Simulation summary

We ran SevenNet-l3i5 (machine-learned potential) on the (1 0 0) surface plane of tetragonal GaMnGe [P4/nmm] (d$_{slab}$ = 9.9 Å) and found that its specific surface energy is 0.76 J/m^2.